DFT results

- BP (F-43m), cleavage on the (100) plane, cut between atomic planes 1.13 Å apart, with P outermost on one side and B on the other: PBEsol on rescaled r²SCAN geometries (remark: not checked against measurements; may depend on the slab's thickness) relaxed W_sep (1×1 cell, total for the two surfaces) 7.09 J/m², ideal work of separation W_sep to create two unrelaxed surfaces 8.01 J/m²
- bare Cu(111) slab, C atom (bonded to 2 H, C and Zn; one of 2 alike) of intact adsorbed ZnEt2, coverage = 0.67/nm2: PBEsol ΔSCF on r²SCAN+rVV10 geometries (remark: not checked against measurements; at best metastable, as a reacted form is lower) core-level C 1s binding-energy shift (relative to C bonded to 2 H, C and Zn in gaseous ZnEt2, after adding the adsorbate-free surface's work function) -1.61 eV
- hexagonal lanthanum oxide, substitutional Al impurity at the La site: HSE06 most positive stable charge 3 e, q_min (lowest stable charge state) -1 e
- 4H-SiC (P63mc), Be on Si's site next to P on Si's site, 4H polytype, charge 0, spin 1/2, on the hexagonal site of Si and the quasi-cubic site of Si, about C1 symmetry, nucleus: Si with 4 C at 1.86 to 1.90 Å, 1.86 Å from the atom with the most spin, the 3rd highest in isotropic coupling's size of 3 such: r²SCAN on HSE06 geometries N↑ − N↓ in the atom's Voronoi cell 0.001 electrons
- reaction Si2Cl6* → SiCl2SiCl3* + Cl* on Si-terminated IrSi(011) (axes b < a < c) precovered with 3.8 PF3 per nm², supercell area of 1.57 nm²: RPBE//rev-vdW-DF2 (remark: the saddle has no imaginary mode on a rigid slab; the saddle is mainly another motion than the bond's breaking; the reactant is unbound in this method, so this means little) activation energy from the adsorbed reactant 2.11 eV
- dissociation of adsorbed AlH(CH3)2 into adsorbed Al(CH3)2 and H on the I-covered, Al-terminated Al3Ti(110) surface (6.4 I nm⁻²), supercell area of 1.4 nm²: RPBE//rev-vdW-DF2 (remark: the surface itself rearranges; the layer rearranges into a lower form than its reference; an adsorbed state may be short-lived; the layer has a lower arrangement that the search missed; the barrier may be far too high, as the path may not begin at the reactant's lowest pose; counts from the reactant's rearranged layer; the top may be too high, as its layer is in a higher form than the reactant's) activation energy from the adsorbed reactant 0.51 eV
- reaction cyclo[CH(Si)CHCHCHCH]* → (Cp)* + Si* on Co/Si-terminated CoSi2(110): RPBE//rev-vdW-DF2 activation energy from the adsorbed reactant 0.91 eV
- h-BN (P63/mmc), C on B's site next to Si on B's site, at the measured lattice, charge +1, C1 symmetry: RPBE average distance between the defect C atom and 3 neighboring N atoms 1.366 Å
- amorphous In-Zn mixed oxide with a molar In-to-Zn ratio of 1:2, Zn atom (bonded to 5 O; to 4 O without the defect; 2.70 Å from the defect) at an O vacancy (charge +2; the missing O was bonded to 2 In and 2 Zn; nearest metals Zn at 2.2 Å, Zn at 2.7 Å, In at 2.8 Å, In at 3.0 Å and Zn at 3.1 Å): LAK on r²SCAN geometries (remark: such values missed their lab check; a learned potential made the glass; the sign means little, as η is near 1) ⁶⁷Zn NMR quadrupolar coupling parameter C_Q -22.4 MHz
- MoN (Pnma), Rh on N's site, rich limits set by the pure elements or spontaneous vacancies, ignoring other compounds: RPBE on r²SCAN geometries (remark: not checked against measurements; the perfect host can distort, which makes this less sure) defect formation energy of dissolved Rh, Mo-rich chemical potentials, bulk Rh reference 4.57 eV, defect formation energy of dissolved Rh, N-rich chemical potentials, bulk Rh reference 5.01 eV
- Zr at the coincidence interface of Ir(111) with Ti-terminated TiN(111), substituting on the most open Ir site, one solute atom per 1.02 nm², matched at 16:13 surface cells, rotated by 13.9°, TiN strained by 0.8% and 0.8%: r2SCAN (remark: not checked against measurements; an idealized interface, with no sites tried inside the TiN) E_seg vs. substitutional solute in bulk Ir (E_seg < 0: segregation favored) 1.65 eV
- O vacancy close to the Ge(111)/GeO2 interface, d = 1.4 Å from interface 1 into a-GeO2, local coordination 2 × Ge: TASK (remark: one site in one model; not converged with the cell's size; the same calculation in HSE06 missed its lab check) spacing of the (q/q−1) and (q+1/q) charge transition levels, U_eff = ε(q/q−1) − ε(q+1/q), at q = +1 -1.29 eV
- monoclinic hafnium oxide (P2_1/c), defect pair of a substitutional C impurity at the O site and an O monovacancy, 4-fold Hf-coordinated O site (mean distance 2.20 Å) and 3-fold Hf-coordinated O site (mean distance 2.08 Å), total magnetic moment 0 μB for q = +2 and 1 μB for q = +1, metastable configuration for q = +2: HISS (remark: one charge is never the lowest (negative U)) configuration-coordinate difference ΔQ between the q = +2 and q = +1 equilibrium geometries 5.88 amu^½ Å, maximum atomic displacement between charge states +2 and +1 0.68 Å
- ordered Hf0.5Zr0.5O2 (Pc), defect pair of a substitutional La impurity at the Hf site and a substitutional Mg impurity at the Hf site, polar orthorhombic phase, Hf and Zr in alternate (001) planes, charge 0, spin 1/2, about C1 symmetry, nucleus: Zr with 7 O at 2.04 to 2.30 Å, 2.1 Å from the atom with the most spin: HSE06 (remark: a lower, rearranged state exists; the isotropic part is numerically unsure by about 3 MHz; the isotropic part lacks core polarization) a_iso(⁹¹Zr) 9.15 MHz
- H-adsorbed β-Si3N4(10-10) (1.5 atoms/nm² added to the pristine surface), 1.32 nm² supercell: r²SCAN+rVV10 E_v of the slab's upper half relative to E_vac -5.09 eV, CBM of the slab's upper half vs. vacuum -2.97 eV
- the reaction CH3N* → CH3* + N* on Pt(111): r²SCAN+rVV10//rev-vdW-DF2 (remark: not checked against measurements) reaction energy at infinite separation of the adsorbed species 0.33 eV
- hydroxylated (0001) surface of wurtzite-type ZnO, bearing 5.6 bridging OH groups per square nanometre, reaction O-H* + AlMe2(OiPr) → O-AlMe(OiPr)* + CH4 (first ligand exchange), 1.08 nm² supercell: RPBE//r²SCAN+rVV10 (remark: r2SCAN+rVV10 missed its lab check on barriers; the polar slab has an unscreened field) forward barrier, highest climb from a minimum to a saddle point 1.14 eV, transition state energy with respect to the isolated reactants -0.06 eV, reverse activation energy, taken as the largest rise from a minimum to a saddle point 1.92 eV
- amorphous In-Zn oxide (In:Zn = 5:1), O atom (bonded to 3 In and 1 Zn at 2.15 to 2.22 Å), defect-free, quenched sample 6: r2SCAN (remark: such values missed their lab check; a learned potential made the glass) ¹⁷O quadrupolar coupling constant C_Q 0.97 MHz, asymmetry parameter η of the electric field gradient tensor 0.82
- sinoite (disilicon dinitride oxide), substitutional Ni impurity at the Si site, charge 0, spin 2, about C1 symmetry, nucleus: Ni with 1 O at 1.77 Å and 3 N at 1.84 to 1.90 Å, part of the defect and with the most spin: DD-PBE0 on HSE06 geometries (remark: not checked against measurements) eQV_zz/h for ⁶¹Ni -21.5 MHz
- Ta2AlC (P6_3/mmc), substitutional Os impurity at the C site: r2SCAN local magnetic moment on Os 0 μB, Ω_rel 8.6 Å³, closest Os-C contact 2.12 Å, closest Os-Ta contact 2.58 Å
- beta-gallium oxide, defect pair of an O monovacancy and an O monovacancy, charge +1, spin 1/2, on the O site with 3 Ga at a mean 1.91 Å and the O site with 3 Ga at a mean 1.87 Å, about C1 symmetry, nucleus: Ga with 4 O at 1.83 to 1.91 Å, 5.79 Å from the atom with the most spin: r²SCAN on HSE06 geometries (remark: this charge is never the stable one; the isotropic part lacks core polarization; in a test radical the isotropic part was over 25% off the all-electron value) isotropic hyperfine parameter a(⁶⁹Ga) 43.7 MHz, ⁶⁹Ga anisotropic hyperfine parameter b (A∥ = a + 2b) 1.58 MHz
- monoclinic zirconia, defect pair of a substitutional Cl impurity at the O site and a substitutional Ga impurity at the Zr site, charge +1, spin 1/2, on the O site with 3 Zr at a mean 2.09 Å, about C1 symmetry, nucleus: Ga with 4 O at 1.89 to 2.07 Å and 1 Cl at 2.34 Å, part of the defect, 2.57 Å from the atom with the most spin: r²SCAN on HSE06 geometries (remark: this charge is never the stable one) ⁶⁹Ga quadrupole coupling constant -15.2 MHz, N↑ − N↓ in the atom's Voronoi cell -0.001 electrons
- Si–Si cleavage through H3PO4-assisted water attack on Si(SiH3)3-SiH3 (a molecular model of silicon) in aqueous solution, 3 added explicit waters, c(etchant) = 1 mol/L, along the associative path: r²SCAN-D4/SMD//B3LYP-D4 (remark: this method missed its lab check; the change with temperature is unreliable) log10 of the Eyring rate constant per bond (s⁻¹) at 80 °C and 1 M etchant -13.1, log10 of the Eyring rate constant per bond (s⁻¹) at 160 °C and 1 M etchant -10.0
- amorphous ZrSiO4 network, reaction Si-O + NH3 → Si-NH2 + H-O of one molecule with one Si-O bond, at one 1.68 Å bond picked for a low product, with the attacked Si bonded to 4 O, and the leaving O to 1 Si and 2 Zr at angles of 101° and 129° to the bond, at the transition state: r²SCAN+rVV10 (remark: a learned potential made the glass; other bonds change too) net atomic charge on the attacked Si (Bader) 3.21 e, Bader charge on the leaving O atom -1.38 e, AIM charge on the nitrogen atom from the reactant molecule -1.56 e, Bader effective charge of the H atom that undergoes transfer 0.55 e